DFT results

[r²SCAN+U+rVV10] ClCoO₃Sr₂ in Cmme: crystallographic density Dx = 4.90 g/cc, E_hull (compound itself excluded from the hull) = 9 meV/atom
[r²SCAN+U] CuFeInO₄ in Cm: shear modulus G = 52 GPa, Young modulus = 142 GPa
[r²SCAN+rVV10] BiGa₂O₅ in Pc: magnetization M = 0.00 μB/atom
[r²SCAN+rVV10] IrRuSe₆Ta in P1̄: volume per atom = 21.6 Å^3/atom
[r²SCAN+U] MoNi₂O₆ in P4₂/mnm: volume per atom = 10.0 Å^3/atom
[r²SCAN+rVV10] Bi₂CdInNa (011) in P2/m: surface energy = 0.39 J m⁻²
[r2SCAN meta-GGA] vanadium ditelluride in P3̄m1: magnetization μ_0M (r2SCAN) = 0.00 T
[r2SCAN meta-GGA] GeO₄Pd in P2₁/c: E_f = -1.13 eV per atom